First-principles data

[rMS-RPBEl] Mg5Pt3 (I4/mcm): density of states within about 0.4 eV of the Fermi level = 0.359 states/eV per atom
[DFT (LDA)] ordered Sn0.375Ge0.5625Si0.0625 (Cm): density of states within about 0.4 eV of the Fermi level = 0.108 states/eV per atom
[r²SCAN+rVV10] TiNi2Si3 (I4/mmm): density of states within about 0.4 eV of the Fermi level = 0.428 states/eV per atom
[HISS] BaRh2In9 (P6/mmm), mercury-for-indium substitution (10-fold site), 1 in 18: density of states within about 0.4 eV of the Fermi level = 0.187 states/eV per atom
[LAK] ZrRu2SiGe (I4mm): density of states within about 0.4 eV of the Fermi level = 0.400 states/eV per atom
[DFT-PBEsol] delafossite PdCoO2 (R-3m), yttrium-for-palladium substitution, 1 in 7: density of states within about 0.4 eV of the Fermi level = 0.334 states/eV per atom
[DFT-PBEsol] MnP-type platinum silicide, copper-for-platinum substitution, 6.25% Cu: density of states within about 0.4 eV of the Fermi level = 0.256 states/eV per atom
[BEEF-vdW] HfNbMn2 (Fm-3m), neutral hafnium monovacancy, 32-atom cell: density of states within about 0.4 eV of the Fermi level = 0.915 states/eV per atom, spin polarisation near the Fermi level = -40.05 %, net spin moment of the cell = 8.578 μB, largest spin moment on one atom = 0.937 μB
[r²SCAN+D3(BJ)-ATM] Ta2PtAl3 (R-3m): density of states within about 0.4 eV of the Fermi level = 0.436 states/eV per atom
[HSE06+D3(BJ)] TiMo3S5Se3 (Cm): density of states within about 0.4 eV of the Fermi level = 0.164 states/eV per atom
[HSE06+D3(BJ)] Ta2Pt3S2Se8 (P-1), Bi substituting for Ta, 1 in 4: density of states within about 0.4 eV of the Fermi level = 0.099 states/eV per atom
[HISS] Ca2Pt3CuGa4 (P-4m2): density of states within about 0.4 eV of the Fermi level = 0.347 states/eV per atom
[DFT-r2SCAN] layered perovskite Sr2RuO4 (I4/mmm), Bi substituting for Ru, 1 in 5: density of states within about 0.4 eV of the Fermi level = 0.377 states/eV per atom
[DFT-PBEsol] HfAg5 (P4/mmm): density of states within about 0.4 eV of the Fermi level = 0.487 states/eV per atom, shear modulus (Hill average) = 36.25 GPa, Young's modulus (Hill average) = 98.70 GPa, elastic constant C11 = 155.3 GPa, elastic constant C12 = 89.51 GPa, elastic constant C13 = 107.2 GPa
[DFT-PBEsol] ZrNiCu4 (F-43m): density of states within about 0.4 eV of the Fermi level = 0.488 states/eV per atom
[DFT-PBEsol] AuAg2In (P4/mmm): density of states within about 0.4 eV of the Fermi level = 0.312 states/eV per atom